Calculated properties

- L12 TiPd3 in Pm-3m, Ni substituting for Ti, 1 in 8: DFT (PBEsol) (remark: doubtful) electronic DOS in a window of about ±0.4 eV centered on the Fermi energy 0.560 states/eV per atom
- hexagonal CuPtSn2Zn3 in P6_3/mmc, no. 194, tin-site bismuth (Bi_Sn), 1-in-12 replacement: hybrid DFT (HSE06) electronic DOS in a window of about ±0.4 eV centered on the Fermi energy 0.222 states/eV per atom
- orthorhombic Ag5Al in Pmmn, no. 59, neutral vacancy on the silver sublattice (V_Ag) (site 1 of 3), periodic cell with 24 atoms: DFT (PBEsol) electronic DOS in a window of about ±0.4 eV centered on the Fermi energy 0.309 states/eV per atom
- rhombohedral Fe3Mg2Sn in R-3m, no. 166, magnesium-site cadmium (Cd_Mg), 1-in-8 replacement: DFT (PBEsol) electronic DOS in a window of about ±0.4 eV centered on the Fermi energy 0.870 states/eV per atom, spin polarisation in the vicinity of the Fermi level -48.41 %, total magnetic moment per cell 24.64 μB, largest local spin magnetic moment μ_spin 2.161 μB
- monoclinic CN3Ti6 in P2_1/m, no. 11: hybrid DFT (HSE06) electronic DOS in a window of about ±0.4 eV centered on the Fermi energy 0.303 states/eV per atom
- tetragonal Ga9ScY2 in P4/mmm, no. 123, neutral vacancy on the gallium sublattice (V_Ga) (site 1 of 4), periodic cell with 24 atoms: hybrid DFT (HSE06) electronic DOS in a window of about ±0.4 eV centered on the Fermi energy 0.323 states/eV per atom
- CoAl2 in P4/mmm, neutral Al vacancy, 24-atom cell: DFT-LDA electronic DOS in a window of about ±0.4 eV centered on the Fermi energy 0.436 states/eV per atom
- TaTiMo2Al12 in I4/mmm, neutral Mo vacancy, 32-atom cell: DFT (PBEsol) electronic DOS in a window of about ±0.4 eV centered on the Fermi energy 0.307 states/eV per atom
- trigonal Ge2LaNi2Zr in P-3m1, no. 164: hybrid DFT (HSE06) electronic DOS in a window of about ±0.4 eV centered on the Fermi energy 0.385 states/eV per atom
- trigonal Cu3In4Ni5 in P3m1, no. 156, copper-site platinum (Pt_Cu) (next to 5 In and 9 Ni), 1-in-9 replacement: hybrid DFT (HSE06) electronic DOS in a window of about ±0.4 eV centered on the Fermi energy 0.372 states/eV per atom
- monoclinic La6PtSe5 in C2/m, no. 12: hybrid DFT (HSE06) electronic DOS in a window of about ±0.4 eV centered on the Fermi energy 0.473 states/eV per atom
- trigonal Cu8In3Mg in P3m1, no. 156, neutral vacancy on the indium sublattice (V_In) (next to 12 Cu, 3 In and 1 Mg), periodic cell with 36 atoms: hybrid DFT (HSE06) electronic DOS in a window of about ±0.4 eV centered on the Fermi energy 0.252 states/eV per atom
- FeRh4 in I4/mmm, neutral N interstitial, 25-atom cell: DFT (PBEsol) (remark: not the ground state) electronic DOS in a window of about ±0.4 eV centered on the Fermi energy 1.253 states/eV per atom, spin polarisation in the vicinity of the Fermi level 3.01 %, total magnetic moment per cell 11.49 μB, largest local spin magnetic moment μ_spin 2.444 μB
- Ta2NbMoSe8 in Imm2, P substituting for Se (site 4 of 4), 1 in 16: HSE06+D3(BJ) (remark: doubtful: the cells may differ in a second way, such as a distortion that only some of them made, so their differences needn't come from the stated change) electronic DOS in a window of about ±0.4 eV centered on the Fermi energy 0.353 states/eV per atom
- hexagonal Fe6P4Zr in P-6m2, no. 187: MS0 electronic DOS in a window of about ±0.4 eV centered on the Fermi energy 0.431 states/eV per atom
- tetragonal Ag3InMg4 in P4/mmm, no. 123, indium-site gallium (Ga_In), 1-in-4 replacement: hybrid DFT (HSE06) electronic DOS in a window of about ±0.4 eV centered on the Fermi energy 0.235 states/eV per atom
- orthorhombic Fe3Pt3V2 in C222, no. 21: DFT (r2SCAN) (remark: doubtful) electronic DOS in a window of about ±0.4 eV centered on the Fermi energy 0.633 states/eV per atom, spin polarisation in the vicinity of the Fermi level -45.58 %, largest local spin magnetic moment μ_spin 2.889 μB
- B2 VRu in Pm-3m, Y substituting for V, 1 in 16: DFT (PBEsol) (remark: doubtful) electronic DOS in a window of about ±0.4 eV centered on the Fermi energy 1.417 states/eV per atom
- Sn2Ge13Si in Cm, neutral Sn interstitial, 32-atom cell: DFT (PBEsol) (remark: doubtful: it relaxed to a cell whose proportions differ from the given one's by over 8%) electronic DOS in a window of about ±0.4 eV centered on the Fermi energy 0.144 states/eV per atom
- MnGa2SbO8 in Cmmm: BEEF-vdW electronic DOS in a window of about ±0.4 eV centered on the Fermi energy 0.289 states/eV per atom, spin polarisation in the vicinity of the Fermi level 68.88 %, largest local spin magnetic moment μ_spin 2.334 μB
- hexagonal Bi3O7Si in P6_3, no. 173, neutral vacancy on the oxygen sublattice (V_O) (1-fold site), periodic cell with 44 atoms: DFT (r2SCAN) electronic DOS in a window of about ±0.4 eV centered on the Fermi energy 0.331 states/eV per atom
- orthorhombic Ga2SiV5 in Fmmm, no. 69, neutral antisite silicon on the gallium sublattice (Si_Ga), periodic cell with 32 atoms: vdW-DF3-opt1 electronic DOS in a window of about ±0.4 eV centered on the Fermi energy 0.612 states/eV per atom
- hexagonal Ag6BiMg in P-6m2, no. 187, neutral vacancy on the silver sublattice (V_Ag) (site 2 of 2), periodic cell with 24 atoms: hybrid DFT (HSE06) electronic DOS in a window of about ±0.4 eV centered on the Fermi energy 0.292 states/eV per atom
- tetragonal Au4In2SbSn in I4/mmm, no. 139: DFT (r2SCAN) electronic DOS in a window of about ±0.4 eV centered on the Fermi energy 0.384 states/eV per atom
- tetragonal MoNb2Ru in P4/mmm, no. 123, neutral vacancy on the molybdenum sublattice (V_Mo), periodic cell with 32 atoms: SOGGA electronic DOS in a window of about ±0.4 eV centered on the Fermi energy 0.598 states/eV per atom
- orthorhombic AgCuIn4 in Fmmm, no. 69, copper-site palladium (Pd_Cu), 1-in-4 replacement: r²SCAN+D3(BJ)-ATM electronic DOS in a window of about ±0.4 eV centered on the Fermi energy 0.363 states/eV per atom
- tetragonal CoIr2Ru in I-4m2, no. 119, iridium-site silver (Ag_Ir) (site 1 of 2), 1-in-16 replacement: DFT (PBEsol) (remark: doubtful) electronic DOS in a window of about ±0.4 eV centered on the Fermi energy 1.256 states/eV per atom, spin polarisation in the vicinity of the Fermi level 0.36 %, total magnetic moment per cell 0.114 μB, largest local spin magnetic moment μ_spin 0.686 μB
- YAgIn5 in P4/mmm, Al substituting for In (12-fold site), 10% Al: DFT-LDA electronic DOS in a window of about ±0.4 eV centered on the Fermi energy 0.417 states/eV per atom
- monoclinic CoGe4Ni7 in Pm, no. 6, nickel-site silver (Ag_Ni) (site 2 of 7), 1-in-14 replacement: AM05 electronic DOS in a window of about ±0.4 eV centered on the Fermi energy 0.514 states/eV per atom
- trigonal AuCu2Sn3 in P-3m1, no. 164, tin-site indium (In_Sn) (site 2 of 3), 1-in-18 replacement: r²SCAN+SOC electronic DOS in a window of about ±0.4 eV centered on the Fermi energy 0.318 states/eV per atom
- Mn2AlGaGe2 in Imma: DFT-LDA electronic DOS in a window of about ±0.4 eV centered on the Fermi energy 0.625 states/eV per atom, spin polarisation in the vicinity of the Fermi level -41.69 %, largest local spin magnetic moment μ_spin 1.426 μB
- CoCu2Al2 in I4mm: HISS electronic DOS in a window of about ±0.4 eV centered on the Fermi energy 0.210 states/eV per atom, spin polarisation in the vicinity of the Fermi level -25.52 %, largest local spin magnetic moment μ_spin 1.704 μB